r2SCAN+rVV10 predicts that the reaction AlMe2* → AlMe* + Me* (further dissociation; following AlMe3 → AlMe2* + Me*; the grafted Al is bonded to two Ge of the surface) on unpassivated Ge(100) p(2×2) surface with buckled dimers (in-plane supercell area 1.28 nm²) has a new C-Ge bond length in the product of 1.98 Å.